DFT results

compound & space group & system & functional & result \\
\hline
ordered Cd$_{1.5}$Mg$_{1.5}$P$_{2}$ & #111 & - & PET-OMat-S (machine-learned potential) & minimum optical phonon frequency ω$_{min}$ at the Γ point (imaginary modes negative) -68.84 cm-1 \\
SnCuO2 & - & sheet, +2.4% uniaxial strain in its plane, at right angles to a shortest lattice vector, other dimensions held & GGA-PBE & ⟨d$_{NN}$⟩ 2.040 Å; geometric thickness (center to center of the outermost atoms) 1.497 Å; shortest O–X distance (X in the first shell) 1.956 Å; longest center-to-vertex distance in the O coordination polyhedron 1.994 Å \\